r2SCAN predicts that Hf at infinite dilution in Ta₃Si (P4₂/n) has a ΔH_sol(Hf on Si site) of 3.14 eV, a solution energy of Hf on the Si site at saturation of 3.45 eV, a change in supercell volume on replacing one silicon atom with hafnium of 10.3 Å³ and a binding energy E_bind of the Hf–vacancy pair (Hf on the Si sublattice) of 0.54 eV.